With DD-PBE0 on HSE06 geometries, we obtain for an Os_{Al} center in corundum (Al2O3) (charge 0, spin 1/2, about C3 symmetry, nucleus: Os with 6 O at 2.02 to 2.04 Å, part of the defect and with the most spin) (remark: transition-metal guests' couplings missed their lab check; much of the isotropic part may be the PAW potential's error; the PAW potential made test molecules' isotropic parts too large; the orbital term is left out, and may be large; the isotropic part lacks core polarization) an isotropic part of the ¹⁸⁹Os hyperfine tensor of -381 MHz.
Calculations on an Os_{Zr} center in monoclinic ZrO2 (No. 14) (charge -3, spin 1/2, about C1 symmetry, nucleus: Os with 4 O at 1.97 to 2.09 Å and 1 Zr at 2.64 Å, part of the defect and with the most spin) with HSE06 (remark: transition-metal guests' couplings missed their lab check; this charge is never the stable one; much of the isotropic part may be the PAW potential's error; the PAW potential made test molecules' isotropic parts too large; the orbital term is left out, and may be large; the isotropic part lacks core polarization; in a test radical the isotropic part was over 25% off the all-electron value) yield an isotropic part of the ¹⁸⁹Os hyperfine tensor of -288 MHz.